{"compound": "diamond cubic Si", "space_group": "Fd-3m", "system": "Bi on Si's site next to Sb on Si's site, charge 0, atom: Sb with 6 Si at 2.52 to 3.20 Å and 1 Bi at 3.14 Å, part of the defect", "method": "PBEsol ΔSCF on r2SCAN geometries", "remark": "such values missed their lab check, which had only other elements; one k-point can split like atoms by about 0.3 eV", "Sb 3d BE shift referenced to the antimony-on-silicon defect with charge +1 [eV]": -0.92}